Calculated properties

In5AlAs3Bi3 [P3m1], -2% uniaxial strain along [11-20] | PET-OMat-S+D3(BJ) (machine-learned potential) | strain-induced change in total energy 1.952 meV/atom | σ_uniaxial (tensile > 0) -0.951 GPa
RbKBaSrBr6 [R3] | DFT (r2SCAN) | CBM effective mass 0.40 m_0